DFT results

We ran HISS on a regular Zn-O bond near the interface of amorphous HfO2 on amorphous InGaZn4O7 (1.9 Å into the amorphous InGaZn4O7 from interface 2, total charge 0, reaction: Zn-O + H2O → Zn-OH + H-O) (remark: one path at one site in one model; not checked against measurements) and found that its energy of the reaction-path starting point relative to the neutral site and H2O at infinite separation is -0.38 eV, its apparent activation energy relative to the separated neutral site and gas-phase H2O is 0.45 eV and its energy of the final state with respect to the neutral site plus free H2O is 0.08 eV. We ran r2SCAN on a regular Al-O bond near the interface of Al2O3 on Al0.25Ga0.75N(0001) (1.6 Å into the amorphous Al2O3 from interface 1, the Ga face, (0001), of Al0.25Ga0.75N against Al2O3, total charge 0, reaction: among the atoms of Al-O + H2O, a step that breaks Ga-O, O-Al, O-Al, Al-O and O-H and forms Ga-O, Al-O, O-H, O-Al, Al-O, Al-O and Al-O) (remark: one path at one site in one model; not checked against measurements) and found that its energy of the reaction-path starting point relative to the neutral site and H2O at infinite separation is 1.33 eV and its energy of the final state with respect to the neutral site plus free H2O is 0.69 eV. We ran HSE06 on non-defect Al-O bond near the interface of a-InGaZn4O7 covered by a-Al2O3 (2.9 Å into the amorphous Al2O3 from interface 1, total charge 0, reaction: Al-O + H2O → Al-OH + H-O) (remark: one path at one site in one model; the bonds that change differ from those named; not checked against measurements) and found that its energy of the reaction-path starting point relative to the neutral site and H2O at infinite separation is 0.52 eV and its energy of the final state with respect to the neutral site plus free H2O is 0.90 eV. We ran r²SCAN+rVV10 on V_O defect in the interface region of SiO2 on Si(001) (0.0 Å into the Si from interface 1, total charge 0, reaction: Si-Si + H2O → Si-OH + H-Si) (remark: one path at one site in one model; may include a change elsewhere in the stack; an end point may not be fully relaxed; not checked against measurements) and found that its energy of the reaction-path starting point relative to the neutral site and H2O at infinite separation is -0.30 eV, its apparent activation energy relative to the separated neutral site and gas-phase H2O is 1.85 eV and its energy of the final state with respect to the neutral site plus free H2O is -0.44 eV. When an O vacancy near the interface of SiO2 on the polar faces of 4H-SiC (3.1 Å into the amorphous SiO2 from interface 1, the Si face, (0001), of 4H-SiC against SiO2, total charge 0, reaction: Si-Si + H2O → Si-OH + H-Si) is calculated with r²SCAN+rVV10 (remark: one path at one site in one model; not checked against measurements), the energy of the reaction-path starting point relative to the neutral site and H2O at infinite separation is -0.39 eV and the energy of the final state with respect to the neutral site plus free H2O is -1.27 eV. We ran r2SCAN on non-defect In-O bond near the interface of a-InGaZnO4 covered by a-Al2O3 (3.3 Å into the amorphous InGaZnO4 from interface 2, total charge 0, reaction: In-O + H2O → In-OH + H-O) (remark: one path at one site in one model; may include a change elsewhere in the stack; not checked against measurements) and found that its energy of the reaction-path starting point relative to the neutral site and H2O at infinite separation is -0.39 eV and its apparent activation energy relative to the separated neutral site and gas-phase H2O is 0.17 eV. When an O vacancy near the interface of monoclinic HfO2(001) on amorphous SiO2 (2.2 Å into the amorphous SiO2 from interface 1, total charge 0, reaction: Si-Si + H2O → Si-OH + H-Si) is calculated with RPBE (remark: one path at one site in one model; an end point may not be fully relaxed; may include a change elsewhere in the stack; not checked against measurements), the energy of the reaction-path starting point relative to the neutral site and H2O at infinite separation is 0.17 eV and the energy of the final state with respect to the neutral site plus free H2O is -0.62 eV. When an ordinary near-interface As–As bond in Al2O3/In0.5Ga0.5As(001) (As-terminated substrate) (1.2 Å into the In0.5Ga0.5As from interface 2, the lower As-terminated (001) face of In0.5Ga0.5As against Al2O3, total charge 0, reaction: As-As + H2O → As-OH + H-As) is calculated with r²SCAN+rVV10 (remark: one path at one site in one model; an end point may not be fully relaxed; the path dips below its start; not checked against measurements), the energy of the reaction-path starting point relative to the neutral site and H2O at infinite separation is -0.43 eV. We ran r²SCAN+rVV10 on a regular Si-O bond near the interface of amorphous La2O3 on amorphous SiO2 (2.7 Å into the amorphous SiO2 from interface 1, total charge 0, reaction: Si-O + H2O → Si-OH + H-O) (remark: one path at one site in one model; not checked against measurements) and found that its energy of the reaction-path starting point relative to the neutral site and H2O at infinite separation is 0.41 eV and its energy of the final state with respect to the neutral site plus free H2O is -1.15 eV. We ran r²SCAN+rVV10 on an ordinary bond between two Si atoms near the boundary between SiO2 and Si0.5Ge0.5(001) epitaxially strained to Si (1.6 Å into the Si0.5Ge0.5 from interface 1, total charge 0, reaction: among the atoms of Si-Si + H2O, a step that breaks Si-Si and O-H and forms Si-O, Si-H and Si-O) (remark: one path at one site in one model; not checked against measurements) and found that its energy of the reaction-path starting point relative to the neutral site and H2O at infinite separation is -0.49 eV and its energy of the final state with respect to the neutral site plus free H2O is -0.22 eV. When an O vacancy near the interface of amorphous SiO2 on amorphous InGaZnO4 (model 2) (1.8 Å into the amorphous SiO2 from interface 1, total charge 0, reaction: Si-Si + H2O → Si-OH + H-Si) is calculated with HISS (remark: one path at one site in one model; the bonds that change differ from those named; may include a change elsewhere in the stack; not checked against measurements), the energy of the reaction-path starting point relative to the neutral site and H2O at infinite separation is -0.34 eV and the energy of the final state with respect to the neutral site plus free H2O is -2.90 eV.